Calculated properties

Crystal, Space group, Method, Remark, ΔH_mix relative to Zr2O (Pnnm) and Hf2O (Pnnm) [meV/atom]
HfOZr, "P2/m, monoclinic", optB88-vdW, doubtful: it includes the strain energy of another functional's geometry, 4.374